Computed values

[GGA-PBEsol] Pt5AgSi (P4/mmm), Al substituting for Si, 1 in 4: density of states N(E) averaged over approximately EF ± 0.4 eV = 0.738 states/eV per atom
[PET-OMat-S (machine-learned potential)] Ga4AlIn5P4Sb6 (Cm): Hill shear modulus = 27.20 GPa, Hill-averaged Young's modulus = 68.63 GPa, highest Γ-point phonon frequency of the simulation cell = 328.5 cm-1, energy relative to the composition-weighted average of Ga2Al3P2Sb3 and Ga2In3P2Sb3 in their R3m forms = -0.817 meV per atom, isotropic Poisson ratio (VRH) = 0.262, empirically estimated Vickers hardness = 4.107 GPa
[GGA-PBEsol] Mg5In6Ga (001) (#71), d_slab = 20.2 Å: E_surf = 0.7 J/m^2
[TM] Ti5Sn3 (#193), Bi_Ti defect (8-fold site), 1/20 substitution: density of states N(E) averaged over approximately EF ± 0.4 eV = 0.933 states/eV per atom
[optPBE-vdW] BaRhF6 (R-3m), O substituting for F, 5.56% O: density of states N(E) averaged over approximately EF ± 0.4 eV = 0.513 states/eV per atom, spin polarization ratio near the Fermi energy = -41.31 %, total spin magnetic moment of the cell = 4.001 Bohr magnetons, largest local magnetic moment (spin contribution) = 0.916 Bohr magnetons
[PET-OMAD-S (machine-learned potential)] aluminum (001), d_slab = 12.0 Å: E_surf = 1.1 J/m^2 [expt.: Al (fcc, Fm-3m): mean surface energy 1.085 J/m² (polycrystal)]
[r²SCAN] 2Ha-tantalum diselenide, O_Se defect, 1/16 substitution (remark: doubtful: it includes the strain energy of another functional's geometry): substitution energy = -2.2 eV
[r²SCAN] NiCuIn4 (101) (#123), d_slab = 10.7 Å: theoretical E_gap = 0.0 eV
[r²SCAN] SrLaPd2As2 (#164), K_Sr defect, 1/4 substitution: substitution energy = 2.0 eV
[MS0] CaLaNiCu (Amm2), (010) surface, 3.9 Å film (remark: doubtful): density of states N(E) averaged over approximately EF ± 0.2 eV = 0.804 states/eV per atom
[HSE12s] anatase (titanium dioxide), (101)-oriented surface, d_slab = 14.0 Å: electron affinity χ = 4.5 eV [expt.: TiO2 (anatase, I41/amd): electron affinity 3.9 eV]
[r²SCAN] HgGa2Se2 (#12): Hill shear modulus = 11.20 GPa, Hill-averaged Young's modulus = 28.36 GPa, isotropic Poisson ratio (VRH) = 0.266, polycrystalline longitudinal sound velocity = 2.424 km s⁻¹, polycrystalline transverse sound velocity = 1.369 km s⁻¹, Debye characteristic temperature from elastic data = 149.9 K
[HISS] Nb6NiCu (I4/mmm), (100) surface, 6.9 Å film: WF = 4.5 eV
[PET-MAD-S 1.6 (machine-learned potential)] CuTeSe (001) (#198), d_slab = 9.4 Å: E_surf = 0.2 J/m^2
[PBEsol+D3(BJ)] Ga6As5Sb (P3m1), Ge substituting for Sb, 1 in 4 (remark: doubtful: the moment doesn't fit the electron count, so bands are partly filled on this k-mesh): total spin magnetic moment of the cell = 0.548 Bohr magnetons, largest local magnetic moment (spin contribution) = 0.091 Bohr magnetons
[DFT-LDA] FeCoPd2 (I4/mmm): magnetic moment per atom = 1.4 μB per atom
[r2SCAN+D3(BJ)] Sn3Si6C (010) (#44), d_slab = 3.9 Å: ionization potential = 4.9 eV
[r²SCAN] ZrGe2O6 (C2/c), Sn substituting for Zr, 1 in 4: substitution energy = 5.9 eV
[SG4] In3Ga4Ge2 (10-10) (#189), d_slab = 12.5 Å: theoretical E_gap = 0.0 eV
[DFT-LDA] ordered SnS0.5SeTe0.5 (#12), Se_i⁰ defect, 24-atom simulation cell, with respect to the elemental phases: formation enthalpy = -0.2 eV
[optB86b-vdW] PdAg3 (100) (#59), d_slab = 11.6 Å: theoretical E_gap = 0.0 eV
[r2SCAN+D3(BJ)] ordered Ga0.5Al0.5P0.25Sb0.75 (#25): formation enthalpy = -0.3 eV atom⁻¹
[mBEEF] ScRu2Bi (#225) (remark: doubtful: it includes the strain energy of another functional's geometry): formation enthalpy = -0.4 eV atom⁻¹
[vdW-DF] CoGa2 (010) (#63), d_slab = 12.6 Å: WF = 3.9 eV